First-principles data

crystal; space group; method; remark; formation energy [eV per atom]
Ti2FeZn3; R-3m; MACE-MPA-0 (machine-learned potential); -; -0.12
Ca3GeO; Imma; MACE-MPA-0 (machine-learned potential); -; -1.63
Sc2NiAs; Amm2; DFT-LDA; doubtful: it includes the strain energy of another functional's geometry; -0.95
Ag2In; C2/c; SOGGA11; -; -0.06
SnMoS4; Pm; optB88-vdW; -; -0.47
L12 TiIr3; -; optB88-vdW; -; -0.75
Ir2RhAl3; Cmmm; DFT (r2SCAN); -; -1.08
W4Ru3; R3m; MACE-MPA-0 (machine-learned potential); -; 0.18
PbGe2S6; Fdd2; DFT (r2SCAN); -; -0.32
Ta4Nb2Mo3W3; I4/mmm; MS0; -; -0.13
CaLaPTe; R3m; DFT (r2SCAN); -; -1.82
Ti4C3N; Cmmm; MACE-MPA-0 (machine-learned potential); -; -1.12